Simulation summary

Ca5MgS6 [C2/m] by LDA (remark: doubtful) → me* 0.42 m_e
Zr4CN3 [P4/mmm] by r²SCAN → density of states within about 0.2 eV of the Fermi energy 0.292 states/eV per atom